Calculations on Ru thermal ALD on Ru(0001) with RuO4 as the precursor and HCHO as the co-reactant (doses: 10 Pa for 2 s then 100 Pa for 10 s, with 5 s purges) with a mean-field microkinetic model on RPBE//rev-vdW-DF2 (worse than guessing on published processes) (remark: this model missed its lab check; no growth of Ru, with solid RuO2 favoured; that may be false, as this functional puts deposition too far uphill) yield a net areal density of Ru atoms added per cycle at 200 °C of 0.00 atoms/nm² and a net areal density of Ru atoms added per cycle at 300 °C of 0.00 atoms/nm².
With a mean-field microkinetic model on optB88-vdW//rev-vdW-DF2 (worse than guessing on published processes), we obtain for thermal ALD of RuSi on Ru/Si-terminated CsCl-type RuSi(110) from [RuCl2(CO)3]2, then Si2H6 (doses: 10 Pa for 2 s then 100 Pa for 10 s, with 5 s purges) (remark: this model missed its lab check; growth from the precursor alone may be false; the model has no sink for the precursor's carbon, so any that stays limits growth; some by-products' volatility is assumed; self-limited growth, off the film's composition; the amount may depend on the film's assumed reach) a net areal density of Ru atoms added per cycle at 200 °C of 14 atoms/nm², a net areal density of Si atoms added per cycle at 200 °C of 21 atoms/nm², a net areal density of Ru atoms added per cycle at 300 °C of 23 atoms/nm² and a net areal density of Si atoms added per cycle at 300 °C of 34 atoms/nm².